First-principles data

crystal & symmetry & theory & result \\
\hline
trigonal HgAs₂ & P3̄m1, No. 164 & r²SCAN+rVV10 & principal component of the electric field gradient at the arsenic site -8.05 ×10²¹ V/m²; EFG asymmetry (As) 0.00; modulus of the arsenic nuclear quadrupole coupling e²Qq/h 60.5 MHz; highest pure quadrupole resonance frequency of arsenic 30.2 MHz \\
orthorhombic Ba₃Ge₂Bi & Pmc2₁, No. 26 & r2SCAN & principal component of the electric field gradient at the bismuth site 64.7 ×10²¹ V/m²; EFG asymmetry (Bi) 0.18; modulus of the bismuth nuclear quadrupole coupling e²Qq/h 660 MHz; highest pure quadrupole resonance frequency of bismuth 110 MHz \\